Within HSE06, the nitrogen-vacancy pair (N$_\text{O}$–V$_\text{O}$) in sapphire (Al$_{2}$O$_{3}$) (charge +2, spin 1/2, about C1 symmetry, nucleus: Al with 4 O at 1.75 to 1.96 Å and 1 N at 1.86 Å, 1.86 Å from the atom with the most spin) (remark: the isotropic part lacks core polarization) is found to have a principal ²⁷Al hyperfine value (smallest in size) of -29.7 MHz, a principal ²⁷Al hyperfine value (middle in size) of -32.5 MHz and a principal ²⁷Al hyperfine value (largest in size) of -33.2 MHz.